Simulation summary

According to MACE-MPA-0 (machine-learned potential), Zn substituting for Ge in YFeGe (space group I4/mmm) (1 in 10) has a ΔE_sub of 1.37 eV.
At the DFT-PBEsol level, a (010)-oriented surface of ytterbium dibromide (YbBr2) (space group Pbcn) (slab thickness = 8.1 Å) shows an electron affinity (EA) of 2.85 eV.
According to DFT (LDA), the (100) surface of BaCaCdAs2 (space group Cmc21) (4.4 Å film) (remark: doubtful: it includes the strain energy of another functional's geometry) has a γ_surf of 0.88 J/m2.
According to WC, a neutral Rh-on-Co antisite in ScRhCoSi2 (space group I-4m2) (25-atom cell, from the pure elements) (remark: doubtful: it includes the strain energy of another functional's geometry) has an E_form of -0.63 eV.
According to DFT-PBEsol, O_N (site 1 of 3) in YSc3In2N6 (yttrium scandium indium nitride) (space group C2) (site fraction 1/18) has a calculated largest energy gap near the Fermi level of 1.551 eV and a calculated HOMO-LUMO energy gap ΔEHL of 0.000 eV.
According to DFT-HSE06, v_Ga[0] (site 3 of 3) in Sr2Zn3Ga4Si (strontium zinc gallium silicide) (space group P-4m2) (30 atoms/cell) has an electronic density of states near the Fermi level (within about 0.4 eV) of 0.263 states/eV per atom.
According to DFT-HSE06, the (11-20) surface of SrCoAsO6 (space group P312) (7.3 Å film) has a mean nearest-neighbor separation of 1.802 Å, an extent of the slab's atomic coordinates along the surface normal of 6.702 Å and a separation of the closest pair of atoms of 1.626 Å.
At the DFT-PBEsol level, MgNi2Ga intermetallic (space group P4/mmm) shows a K0 of 121 GPa.
According to DFT-r2SCAN, a (110)-oriented surface of TaPt intermetallic (space group P4/mmm) (slab thickness = 17.8 Å) has an electron work function of 4.53 eV.
According to HISS, ordered Si0.5Ge0.1Sn0.4 (space group Imm2) has a calculated largest energy gap near the Fermi level of 0.749 eV and a calculated HOMO-LUMO energy gap ΔEHL of 0.749 eV.
According to DFT (LDA), I_Se in NaCl-type tin(II) selenide (site fraction 1/16) (remark: doubtful: it includes the strain energy of another functional's geometry) has a ΔE_sub of 0.61 eV.
According to DFT-PBEsol, a (100)-oriented surface of digallium tetraiodide (GaI2) (space group C2) (slab thickness = 20.6 Å) has an electron affinity (EA) of 4.04 eV.
At the DFT-PBEsol level, the (010) surface of Sc3NiCu2 (space group Cmmm) (6.7 Å film) shows an electronic density of states near the Fermi level (within about 0.2 eV) of 0.858 states/eV per atom.
At the mBEEF level, Ga3BNAs3 (space group Cm) (remark: doubtful: it includes the strain energy of another functional's geometry) shows a ΔEf of -0.12 eV atom⁻¹.
At the WC level, MgCd2Hg2Se5 (magnesium cadmium mercury selenide) (space group I-4m2) shows a lowest zone-center optical phonon frequency (negative if imaginary) of 17.50 cm-1.
According to DFT-PBEsol, Te_i[0] in Sc5Te2 (scandium telluride) (space group Cmcm) (supercell of 28 atoms, under scandium-rich conditions) has an E_form of 5.33 eV.